R3m InGaZnO₄ with 2.78% of the O atoms replaced by Br (1.4×10²¹ cm⁻³), Ga, Zn in separate layers, ordered array of neutral dopants, site adjacent to 1 Ga and 3 Zn atoms, undoped-host r2SCAN cell, site point group Cs, SOC off; HSE06 on r2SCAN geometries (remark: not checked against measurements); E_V(doped) − E_V(undoped) with the host cores aligned: -0.136 eV; Bloch spectral weight of the VB edge: 79 %; Br contribution to the valence band maximum: 7.0 %; doping-induced conduction band edge shift (aligned at the host cores): -0.156 eV; spectral weight retained by the conduction band edge: 97 %; Br contribution to the conduction band minimum: 0.9 %
GaSb:Cd (F-43m, N_Cd = 5.5×10²⁰ cm⁻³, 3.12% of Ga sites), periodic dopant array, charge state q = 0, cell fixed to the undoped r2SCAN+rVV10 lattice, no SOC; LAK on r2SCAN geometries (remark: not checked against measurements); E_V(doped) − E_V(undoped) with the host cores aligned: 0.100 eV; Bloch spectral weight of the VB edge: 96 %; Cd contribution to the valence band maximum: 1.9 %; doping-induced conduction band edge shift (aligned at the host cores): 0.057 eV; spectral weight retained by the conduction band edge: 94 %; Cd contribution to the conduction band minimum: 0.2 %
F-43m InP with [Ca_In] = 1.2×10²¹ cm⁻³ (6.25% of In sites), periodic dopant array, charge state q = 0, cell fixed to the undoped r2SCAN+rVV10 lattice, no SOC; r²SCAN (remark: not checked against measurements); E_V(doped) − E_V(undoped) with the host cores aligned: 0.029 eV; Bloch spectral weight of the VB edge: 94 %; Ca contribution to the valence band maximum: 2.9 %; doping-induced conduction band edge shift (aligned at the host cores): 0.192 eV; spectral weight retained by the conduction band edge: 90 %; Ca contribution to the conduction band minimum: 0.2 %
F-43m AlAs with [S_As] = 1.4×10²¹ cm⁻³ (6.25% of As sites), periodic dopants in the neutral charge state, lattice vectors of the r2SCAN-relaxed undoped host, spin-orbit effects omitted; LAK on r2SCAN geometries (remark: not checked against measurements); E_V(doped) − E_V(undoped) with the host cores aligned: -0.108 eV; Bloch spectral weight of the VB edge: 93 %; S contribution to the valence band maximum: 1.5 %; doping-induced conduction band edge shift (aligned at the host cores): -0.062 eV; spectral weight retained by the conduction band edge: 97 %; S contribution to the conduction band minimum: 4.8 %
Be_B-doped cubic BN (F-43m) at 1.56% B-site occupancy (1.3×10^21 cm^-3), periodic dopants in the neutral charge state, lattice vectors of the r2SCAN-relaxed undoped host, spin-orbit effects omitted; TASK on r2SCAN geometries (remark: not checked against measurements); E_V(doped) − E_V(undoped) with the host cores aligned: 0.095 eV; Bloch spectral weight of the VB edge: 94 %; Be contribution to the valence band maximum: 1.2 %; doping-induced conduction band edge shift (aligned at the host cores): 0.063 eV; spectral weight retained by the conduction band edge: 99 %; Be contribution to the conduction band minimum: 0.6 %
2H-MoTe₂ (P63/mmc) with a substitutional S_Te density of 5.4×10²⁰ cm⁻³ (2.08% of the Te sublattice), layered bulk, neutral dopants in a periodic supercell, undoped r2SCAN+rVV10 lattice parameters, without SOC; r2SCAN on r2SCAN+rVV10 geometries (remark: not checked against measurements); E_V(doped) − E_V(undoped) with the host cores aligned: 0.020 eV; Bloch spectral weight of the VB edge: 98 %; S contribution to the valence band maximum: 1.0 %; doping-induced conduction band edge shift (aligned at the host cores): 0.011 eV; spectral weight retained by the conduction band edge: 96 %; S contribution to the conduction band minimum: 0.4 %
4H-SiC (P63mc) with O on 1.56% of the Si sites (7.6×10²⁰ cm⁻³), periodic array of neutral dopants, site beside 4 C (hexagonal), at the undoped r2SCAN lattice, site symmetry m, no spin-orbit coupling; HSE06 on r2SCAN geometries (remark: not checked against measurements; another form is close in energy, and other methods may prefer it); E_V(doped) − E_V(undoped) with the host cores aligned: 0.026 eV; Bloch spectral weight of the VB edge: 89 %; O contribution to the valence band maximum: 3.9 %; spin splitting at the top of the valence band (E_minority − E_majority): 0.032 eV; doping-induced conduction band edge shift (aligned at the host cores): 0.041 eV; spectral weight retained by the conduction band edge: 78 %
Si_B-doped cubic BN (F-43m) at 3.12% B-site occupancy (2.7×10^21 cm^-3), periodic dopants in the neutral charge state, lattice vectors of the r2SCAN-relaxed undoped host, spin-orbit effects omitted; TASK on r2SCAN geometries (remark: not checked against measurements); E_V(doped) − E_V(undoped) with the host cores aligned: -0.106 eV; Bloch spectral weight of the VB edge: 99 %; Si contribution to the valence band maximum: 0.6 %; doping-induced conduction band edge shift (aligned at the host cores): -0.329 eV; spectral weight retained by the conduction band edge: 98 %; Si contribution to the conduction band minimum: 8.8 %
I-doped cubic ZnS (F-43m) with 3.12% of the S sites substituted (8.0×10²⁰ cm⁻³), periodic dopants in the neutral charge state, lattice vectors of the r2SCAN-relaxed undoped host, spin-orbit effects omitted; HSE06 on r2SCAN geometries (remark: not checked against measurements); E_V(doped) − E_V(undoped) with the host cores aligned: -0.029 eV; Bloch spectral weight of the VB edge: 98 %; I contribution to the valence band maximum: 2.6 %; doping-induced conduction band edge shift (aligned at the host cores): -0.120 eV; spectral weight retained by the conduction band edge: 94 %; I contribution to the conduction band minimum: 0.7 %
2H-MoTe2 (P63/mmc) with Tc on 4.17% of the Mo sites (5.4×10²⁰ cm⁻³), bulk layered crystal, periodic array of neutral dopants, at the undoped r2SCAN+rVV10 lattice, site symmetry mm2, no spin-orbit coupling; TASK on r2SCAN+rVV10 geometries (remark: not checked against measurements; another form is close in energy, and other methods may prefer it); E_V(doped) − E_V(undoped) with the host cores aligned: -0.025 eV; Bloch spectral weight of the VB edge: 95 %; Tc contribution to the valence band maximum: 4.9 %; spin splitting at the top of the valence band (E_minority − E_majority): 0.045 eV; doping-induced conduction band edge shift (aligned at the host cores): -0.034 eV; spectral weight retained by the conduction band edge: 76 %
2H-MoS₂ (P63/mmc) with a substitutional Hf_Mo density of 7.7×10²⁰ cm⁻³ (4.17% of the Mo sublattice), layered bulk, neutral dopants in a periodic supercell, undoped r2SCAN+rVV10 lattice parameters, without SOC; r2SCAN on r2SCAN+rVV10 geometries (remark: not checked against measurements; its carriers just fill a band of the ordered array, and might be free in a random alloy); E_V(doped) − E_V(undoped) with the host cores aligned: 0.117 eV; Bloch spectral weight of the VB edge: 88 %; Hf contribution to the valence band maximum: 2.5 %; doping-induced conduction band edge shift (aligned at the host cores): 0.042 eV; spectral weight retained by the conduction band edge: 94 %; Hf contribution to the conduction band minimum: 0.3 %
GaN (P63mc) with Bi on 6.25% of the N sites (2.7×10²¹ cm⁻³), periodic array of neutral dopants, at the undoped r2SCAN lattice, no spin-orbit coupling; r²SCAN (remark: not checked against measurements; the doped cell is a semimetal); E_V(doped) − E_V(undoped) with the host cores aligned: -0.200 eV; Bloch spectral weight of the VB edge: 64 %; Bi contribution to the valence band maximum: 0.6 %; doping-induced conduction band edge shift (aligned at the host cores): -0.115 eV; spectral weight retained by the conduction band edge: 78 %; Bi contribution to the conduction band minimum: 0.8 %
substitutionally Ta-doped Zn₂SnO₄ (P₄₁₂₂) (6.25% of Zn sites, 1.5×10²¹ cm⁻³), periodic supercell, dopant charge state q = 0, site next to 6 O, undoped r2SCAN cell parameters, site point group 1, SOC not included; TASK on r2SCAN geometries (remark: not checked against measurements; its carriers are neither clearly free nor bound); E_V(doped) − E_V(undoped) with the host cores aligned: -0.104 eV; Bloch spectral weight of the VB edge: 83 %; Ta contribution to the valence band maximum: 0.2 %; spin splitting at the top of the valence band (E_minority − E_majority): 0.006 eV
O-substituted 3C-SiC (F-43m) at a doping level of 1.5×10²¹ atoms/cm³ (3.12% of C lattice positions), periodically repeated neutral impurity with 3m point symmetry, at the pure host's r2SCAN lattice constants, SOC not included; TASK on r2SCAN geometries (remark: not checked against measurements; another form is close in energy, and other methods may prefer it); E_V(doped) − E_V(undoped) with the host cores aligned: -0.138 eV; Bloch spectral weight of the VB edge: 95 %; O contribution to the valence band maximum: 0.8 %; doping-induced conduction band edge shift (aligned at the host cores): -0.172 eV; spectral weight retained by the conduction band edge: 96 %; O contribution to the conduction band minimum: 1.4 %
F-43m BP with [Si_P] = 1.3×10²¹ cm⁻³ (3.12% of P sites), periodic dopants in the neutral charge state, lattice vectors of the r2SCAN-relaxed undoped host, spin-orbit effects omitted; LAK on r2SCAN geometries (remark: not checked against measurements); E_V(doped) − E_V(undoped) with the host cores aligned: 0.172 eV; Bloch spectral weight of the VB edge: 95 %; Si contribution to the valence band maximum: 3.7 %; doping-induced conduction band edge shift (aligned at the host cores): 0.074 eV; spectral weight retained by the conduction band edge: 99 %; Si contribution to the conduction band minimum: 0.8 %
SiGe:Be (F-43m, N_Be = 3.7×10²⁰ cm⁻³, 1.56% of Ge sites), periodically doped ordered alloy, neutral impurities, r2SCAN cell parameters from before doping, excluding SOC; r²SCAN (remark: not checked against measurements); E_V(doped) − E_V(undoped) with the host cores aligned: 0.109 eV; Bloch spectral weight of the VB edge: 94 %; Be contribution to the valence band maximum: 2.5 %; doping-induced conduction band edge shift (aligned at the host cores): 0.044 eV; spectral weight retained by the conduction band edge: 99 %; Be contribution to the conduction band minimum: 0.1 %
ZnO (space group P63mc) doped with 2.6×10²¹ cm⁻³ Bi (6.25% of the Zn sublattice), periodic dopants in the neutral charge state, lattice vectors of the r2SCAN-relaxed undoped host, spin-orbit effects omitted; HSE06 on r2SCAN geometries (remark: not checked against measurements); E_V(doped) − E_V(undoped) with the host cores aligned: 0.006 eV; Bloch spectral weight of the VB edge: 80 %; Bi contribution to the valence band maximum: 0.1 %; doping-induced conduction band edge shift (aligned at the host cores): 0.451 eV; spectral weight retained by the conduction band edge: 63 %; Bi contribution to the conduction band minimum: 9.8 %
β-Ga2O3 (C2/m) with La on 1.67% of the Ga sites (6.3×10²⁰ cm⁻³), periodic array of neutral dopants, site beside 6 O, at the undoped r2SCAN lattice, no spin-orbit coupling; TASK on r2SCAN geometries (remark: not checked against measurements); E_V(doped) − E_V(undoped) with the host cores aligned: 0.000 eV; Bloch spectral weight of the VB edge: 95 %; La contribution to the valence band maximum: 0.3 %; doping-induced conduction band edge shift (aligned at the host cores): 0.065 eV; spectral weight retained by the conduction band edge: 96 %; La contribution to the conduction band minimum: 0.2 %
2H-MoS2 (P63/mmc) with Se on 6.25% of the S sites (2.3×10²¹ cm⁻³), bulk layered crystal, periodic array of neutral dopants, at the undoped r2SCAN+rVV10 lattice, no spin-orbit coupling; r2SCAN on r2SCAN+rVV10 geometries (remark: not checked against measurements); E_V(doped) − E_V(undoped) with the host cores aligned: 0.003 eV; Bloch spectral weight of the VB edge: 100 %; Se contribution to the valence band maximum: 1.4 %; doping-induced conduction band edge shift (aligned at the host cores): -0.022 eV; spectral weight retained by the conduction band edge: 99 %; Se contribution to the conduction band minimum: 3.4 %
2H-MoSe₂ (P63/mmc) with a substitutional O_Se density of 3.2×10²⁰ cm⁻³ (1% of the Se sublattice), layered bulk, neutral dopants in a periodic supercell, undoped r2SCAN+rVV10 lattice parameters, without SOC; LAK on r2SCAN+rVV10 geometries (remark: not checked against measurements); E_V(doped) − E_V(undoped) with the host cores aligned: 0.020 eV; Bloch spectral weight of the VB edge: 98 %; O contribution to the valence band maximum: 0.7 %; doping-induced conduction band edge shift (aligned at the host cores): 0.015 eV; spectral weight retained by the conduction band edge: 96 %; O contribution to the conduction band minimum: 0.1 %